crystal, space group, case, method, remark, elastic-constant Debye temperature T_D [K]
M'-LuO4Ta, -, -, PBEsol, -, 391.6
InLaSe2, "P2_1, No. 4", -, PBEsol, doubtful: it relaxed to a cell whose proportions differ from the given one's by over 8%, 255.6
HfPtSi, "Imm2, No. 44", -, MACE-MPA-0 (machine-learned potential), -, 291.4
CuHfPd2, "I4/mmm, No. 139", -, PBEsol, -, 325.2
CuPd2, "I4/mmm, No. 139", -, PBEsol, -, 325.1
SiSnTi2, "I-4m2, No. 119", -, PBEsol, -, 439.4
BaO8P2Si, "C2/m, No. 12", -, PBEsol, -, 546.7
Co3Cu8Ni, "P-3m1, No. 164", -, PET-OMat-S (machine-learned potential), -, 393.3
Sr2LaBiO6, R-3, -, PBEsol, -, 364.1
CsKLi2Te2, "P4mm, No. 99", -, PBEsol, -, 163.3
SrScTe3, C2/m, -, PBEsol, -, 165.6
InVZr2, "P4/mmm, No. 123", -, PBEsol, -, 277.0
GeO8Sb2Sr, "C2/m, No. 12", -, PBEsol, -, 333.3
BaAu2PbTe4, I222, -, HSE06, -, 106.3
MoRh, P-6m2, -, r²SCAN, -, 427.7
COSn4, "P2/m, No. 10", -, PBEsol, -, 174.9
HfO4Pt, "I4_1md, No. 109", -, SG4, -, 413.6
Br5ClSn2Sr, "Cm, No. 8", -, PBEsol, -, 136.6
Ir2Nb3Ti3, "Pmm2, No. 25", -, PBEsol, -, 373.5
NiV5, "Cmmm, No. 65", -, PBEsol, -, 431.7
AlRh2Si, "P4/mmm, No. 123", -, PBEsol, -, 449.1
Cu2Sr, "P6/mmm, No. 191", -, BEEF-vdW, -, 235.3
Br2Cs2I4InSc, "P-1, No. 2", -, PBEsol, -, 103.0
CoGaMnW, "I4/mmm, No. 139", -, MACE-MPA-0 (machine-learned potential), -, 296.1
As2Mo, "C2/m, No. 12", at 5 GPa, r²SCAN, -, 461.0
InN2Sc, "C2/m, No. 12", -, PBEsol, -, 606.8
AlCaNbO6Sr, "F-43m, No. 216", -, PBEsol, -, 685.5
AsAuBa2, "R3m, No. 160", -, PET-OMAD-S (machine-learned potential), -, 136.3
Cd3Te4Zn, "P3m1, No. 156", -, PBEsol, -, 169.0
Cu2In2STe3, "C2, No. 5", -, PBEsol, -, 213.8
Ga2SiSnSr3, "Imm2, No. 44", -, HSE06, -, 284.0
GaIn2N3, "Pm, No. 6", -, SevenNet-0 (machine-learned potential), -, 405.4